PBEsol gives Al3PtRu4Ti2 (space group #160) a density of states within about 0.2 eV of the Fermi level of 0.354 states/eV per atom, a shear modulus (Hill average) of 119.0 GPa, a Young's modulus (Hill average) of 304.2 GPa, an elastic constant C11 of 390.8 GPa, an elastic constant C12 of 147.0 GPa and an elastic constant C13 of 149.7 GPa.

r2SCAN+SOC gives the (110) surface of Ir2InGa (space group P4/mmm) (12.6 Å film) a density of states within about 0.2 eV of the Fermi level of 0.526 states/eV per atom.

r2SCAN predicts that a (010)-oriented surface of Ag3Au (space group #63) (t_film = 9.9 Å) (remark: doubtful) has a density of states within about 0.2 eV of the Fermi level of 0.272 states/eV per atom.

HSE06+D3(BJ) predicts that a sheet of Ti3Te2 (space group I4/mmm) (3 layers) has a density of states within about 0.2 eV of the Fermi level of 0.459 states/eV per atom.

PBEsol predicts that Sr2Ag6Sn (space group P-3m1) has a density of states within about 0.2 eV of the Fermi level of 0.445 states/eV per atom, a shear modulus (Hill average) of 8.56 GPa, a Young's modulus (Hill average) of 24.61 GPa, an elastic constant C11 of 82.55 GPa, an elastic constant C12 of 48.25 GPa and an elastic constant C13 of 61.10 GPa.

BLYP gives Ti2V2Ir (space group I4/mmm) a density of states within about 0.2 eV of the Fermi level of 1.011 states/eV per atom.

r2SCAN gives a (001)-oriented surface of Al2Sc3Zn4 (space group #12) (t_film = 14.5 Å) a density of states within about 0.2 eV of the Fermi level of 0.507 states/eV per atom.

HSE06 gives a (10-11)-oriented surface of AgPd2Sn4 (space group #166) (t_film = 3.7 Å) (remark: doubtful) a density of states within about 0.2 eV of the Fermi level of 0.569 states/eV per atom.